Calculations on LiFeSi2 (Cmcm) with DFT-PBE yield a formation energy of -0.13 eV per atom.

With SCAN, we obtain for ZrTaSi (No. 62) (remark: doubtful: it includes the strain energy of another functional's geometry) a formation energy of -0.75 eV per atom.

With PET-OMAD-S (machine-learned potential), we obtain for SbAlNP (No. 160) a formation energy of -0.24 eV per atom.

With vdW-DF2, we obtain for In4AlP3Sb2 (R3m) a formation energy of -0.18 eV per atom.

With DFT-PBE, we obtain for TaVB2 (No. 166) a formation energy of -0.51 eV per atom.

With DFT-PBEsol, we obtain for InSc2N3 (No. 164) a formation energy of -1.29 eV per atom.

In experiments on GeS (orthorhombic, Pnma), the formation enthalpy is -69 kJ/mol. With DFT (LDA), we obtain for GeS (germanium(II) sulfide) (No. 216) a formation energy of 0.03 eV per atom.

Calculations on CrAs2P2 (No. 14) with DFT-PBE yield a formation energy of -0.09 eV per atom.

Calculations on ZrGe2SiSe8 (C2/m) with DFT (LDA) yield a formation energy of -0.31 eV per atom.

When BaO2 (tetragonal, I4/mmm) is measured, the formation enthalpy is -630 kJ/mol, or -2.18 eV/atom (298 K). Calculations on BaO2 (barium dioxide) (No. 65) with DFT-PBE (remark: doubtful: it relaxed to a cell whose proportions differ from the given one's by over 8%) yield a formation energy of -1.81 eV per atom.

With DFT-PBEsol, we obtain for ordered Hf0.8Zr0.2C (No. 166) a formation energy of -1.01 eV per atom.

With DFT-PBE, we obtain for PtAg3 (Pnnm) a formation energy of 0.00 eV per atom.

With DFT (LDA), we obtain for ZrPtS2Se2 (No. 10) a formation energy of -0.91 eV per atom.

With DFT (r2SCAN), we obtain for Na2Au (No. 140) a formation energy of -0.28 eV per atom.

With PET-MAD-S 1.6+D3(BJ) (machine-learned potential), we obtain for In3AlGa2S3Se3 (No. 8) a formation energy of -0.73 eV per atom.

Calculations on HfSSe (No. 156) (P3m1 configuration, 25% heteroatomic pairs) with DFT (r2SCAN) (remark: doubtful: it includes the strain energy of another functional's geometry) yield a formation energy of -1.69 eV per atom.